Calculated properties

formula; case; method; remark; mean bond angle at the anions that join octahedra [degrees]; largest deviation of a cell angle from 90° [degrees]
AgNbO₃ perovskite; SG P21/c, σij = 0, pseudocubic a ≤ b ≤ c; LDA; not checked against measurements; 155.4; 1.6
CaGeO₃ perovskite; Pnma, stress-free, axes apc ≤ bpc ≤ cpc; r²SCAN+rVV10; not checked against measurements; 157.1; 0.3
perovskite GdAlO3; stress-free, space group Pnma, pseudocubic axes a ≤ b ≤ c; GGA-PBEsol; not checked against measurements; 154.1; 1.1
Ruddlesden-Popper Ba3Zr2O7; stress-free, space group Cmcm, the ideal Ruddlesden-Popper cell's axes a ≤ b; LDA; "not checked against measurements; functionals give different space groups"; 174.4; 0.2